orthorhombic As1 La1 Rh2 (#63) was studied in r2SCAN+rVV10, where its volume equals 19.2 Å³/atom.
Within r2SCAN+rVV10, against HSE06's band edges, H at an interstitial site in orthorhombic Cl2 Cs4 Pd1 Te2 (#65) is found to have a defect's donor level, below the conduction-band bottom of 0.49 eV, a defect's acceptor level, above the valence-band top of 1.00 eV, a defect's deepest level, from the nearer band edge of 0.49 eV and a formation energy of interstitial H⁺ at the valence-band top of 1.14 eV.
As measured, Sr2Ta2O7 (Cmcm) has a band gap of 4.5 eV. orthorhombic strontium pyrotantalate (#36) was studied in HSE, where its calculated band gap equals 4.50 eV.
Within r²SCAN, trigonal Ba26 N1 O26 Y1 (#164) is found to have a net magnetic moment of 0.00 μB/atom.
Within r2SCAN+rVV10, YInSe2 (R-3m) is found to have a formation energy of -1.50 eV/atom.
Within r²SCAN, rhombohedral B11 Rh2 Zr4 (#166) is found to have a calculated band gap of 0.00 eV.
trigonal Hg1 Pt17 S36 (#164) was studied in HSE06+D3, where its volume equals 16.8 Å³/atom.
Within HSE, monoclinic Ag1 F4 Y1 (#8) is found to have a calculated least direct gap of 4.76 eV and a calculated band gap with spin-orbit coupling of 4.58 eV.